SnSi5Ge5C (space group Pm) was studied in LDA (remark: doubtful: it includes the strain energy of another functional's geometry), where its energy of mixing from SnSi5Ge6 and SnSi5C6 in the Pm structure equals 189.4 meV/atom.

Within PBE, an Ag-on-Pb substitution in rock-salt lead telluride (1 in 16) (remark: doubtful) is found to have a substitution energy of 1.3 eV.